Calculated properties

Q: What does rev-vdW-DF2//r2SCAN+rVV10 give for an inhibitor layer of (dimethylamino)trimethylsilane (bound by SiMe3(NMe2) → SiC4H12N* + CH3*) on bare amorphous Al2O3 (1.11 nm² cell) (remark: r2SCAN+rVV10 missed its lab check on layers' densities and losses; one more molecule would fit; one patch of a glass that a learned potential made)?
A: The reaction energy per added molecule from 0 to 0.9 per nm² is -2.39 eV and the reaction energy per added molecule from 0.9 to 1.8 per nm² is -0.61 eV.

Q: What does rev-vdW-DF2//r2SCAN+rVV10 give for an inhibitor layer of 1-hexyne (bound by BuCCH → C6H9* + ½ H2) on TiN(100) (clean surface) (1.78 nm² supercell) (remark: r2SCAN+rVV10 missed its lab check on layers' densities and losses; its electronic state is in doubt)?
A: The reaction energy per added molecule from 0 to 0.6 per nm² is -0.55 eV, the reaction energy per added molecule from 0.6 to 1.1 per nm² is -0.67 eV, the reaction energy per added molecule from 1.1 to 1.7 per nm² is -0.66 eV, the reaction energy per added molecule from 1.7 to 2.2 per nm² is -0.74 eV, the reaction energy per added molecule from 2.2 to 3.4 per nm² is -0.67 eV and the reaction energy per added molecule from 3.4 to 3.9 per nm² is -0.31 eV.

Task: estimate the rev-vdW-DF2//r2SCAN+rVV10 result for an inhibitor layer of ethanol (bound by EtOH → C2H5O* + ½ H2) on clean W(110) surface (1.48 nm² supercell) (remark: r2SCAN+rVV10 missed its lab check on layers' densities and losses).
Answer: reaction energy per added molecule from 5.4 to 6.1 per nm² -0.82 eV, reaction energy per added molecule from 6.1 to 6.7 per nm² -0.77 eV and reaction energy per added molecule from 6.7 to 7.4 per nm² -0.02 eV

Q: What does optB88-vdW on rev-vdW-DF2 geometries give for an ordered monolayer of the phosphonic acid C18H39O3P (R-PO(OH)2 → RPO3H* + ½ H2, R = octadecyl) on bare Mo(110) surface (remark: not checked against measurements; a small difference, which magnifies errors)?
A: The ΔE_rxn per additional molecule for a coverage change from 3.58 to 4.09 nm⁻² (exothermic if negative) is -5.6 eV and the ΔE_rxn per additional molecule for a coverage change from 4.09 to 4.77 nm⁻² (exothermic if negative) is -5.9 eV.

Q: What does HSE06-D3(BJ)//r2SCAN+rVV10 give for an inhibitor layer of 1,2-ethanedithiol (bound by ethanedithiol → C2H5S2* + H*, opening a bond of the surface) on OH-terminated amorphous SiO2 (4.1 OH nm⁻²) (1.45 nm² supercell) (remark: r2SCAN+rVV10 missed its lab check on layers' densities and losses; one patch of a glass that a learned potential made; sensitive to the site; the slab has a lower form; this layer may not form)?
A: The reaction energy per added molecule from 0 to 0.7 per nm² is -1.42 eV, the reaction energy per added molecule from 0.7 to 1.4 per nm² is -0.12 eV, the reaction energy per added molecule from 1.4 to 2.1 per nm² is -0.44 eV, the reaction energy per added molecule from 2.1 to 2.8 per nm² is -0.34 eV, the reaction energy per added molecule from 2.8 to 3.4 per nm² is -0.49 eV and the reaction energy per added molecule from 3.4 to 4.1 per nm² is 0.03 eV.

Task: estimate the r2SCAN+rVV10 on rev-vdW-DF2 geometries result for an ordered monolayer of the thiol C12H10S (R-SH → RS* + H*, R = biphenyl-4-yl, H* on a surface anion) on bare m-HfO2(001) surface (remark: not checked against measurements; a small difference, which magnifies errors; at one density or more, includes a rearrangement of the surface).
Answer: ΔE_rxn per additional molecule for a coverage change from 2.53 to 3.79 nm⁻² (exothermic if negative) -2.0 eV

Q: What does optB88-vdW//r2SCAN+rVV10 give for an inhibitor layer of ethanethiol (bound by EtSH → C2H5S* + ½ H2) on clean Ru(0001) surface (1.57 nm² supercell) (remark: r2SCAN+rVV10 missed its lab check on layers' densities and losses)?
A: The reaction energy per added molecule from 0 to 0.6 per nm² is -2.42 eV, the reaction energy per added molecule from 0.6 to 1.3 per nm² is -2.30 eV, the reaction energy per added molecule from 1.3 to 1.9 per nm² is -2.24 eV, the reaction energy per added molecule from 1.9 to 2.5 per nm² is -2.17 eV, the reaction energy per added molecule from 2.5 to 3.8 per nm² is -2.11 eV and the reaction energy per added molecule from 3.8 to 4.4 per nm² is -2.11 eV.

Q: What does rev-vdW-DF2 give for an ordered monolayer of the amine C18H39N (R-NH2 → RNH2*, R = octadecyl) on bare Cu(111) surface (remark: not checked against measurements; a small difference, which magnifies errors)?
A: The ΔE_rxn per additional molecule for a coverage change from 3.64 to 4.55 nm⁻² (exothermic if negative) is -1.9 eV and the ΔE_rxn per additional molecule for a coverage change from 4.55 to 5.21 nm⁻² (exothermic if negative) is -1.5 eV.